Calculated properties

- InGa₃Al₂As₆ in C2, #5, (100) facet, film 12.1 angstroms in thickness: r2SCAN+D3(BJ)-ATM ionization potential (IP) 5.3 eV
- hexagonal CsVCl₃ in P6₃/mmc, #194, (11-20) facet, film 14.4 angstroms in thickness: r2SCAN meta-GGA (remark: not the ground state) ionization potential (IP) 3.5 eV